B2GP-PLYP-D3(BJ)//ωB97X-D3(BJ) run on dissociative attachment of a free electron to OsO₂F₂ (gas phase, products OsO₂F⁻ and F) (remark: not checked against measurements) finished: thermochemical threshold E_th(0 K) = 0.94 eV